DFT results

Compound & Space group & Case & Functional & Remark & Te 3d XPS chemical shift relative to the defect-free host [eV] & Initial-state term of ΔEB(Te 3d) (defective minus perfect crystal) [eV] & Screening contribution to the Te 3d binding-energy shift with respect to the pristine crystal [eV] \\
\hline
zinc-blende CdTe & F-43m & Br on Te's site next to a vacancy of Cd, charge -1, atom: Te with 3 Cd at 2.77 to 2.79 Å, 2.5 Å from the defect & r2SCAN ΔSCF & such values missed their lab check, which had only other elements & -0.73 & -0.74 & 0.01 \\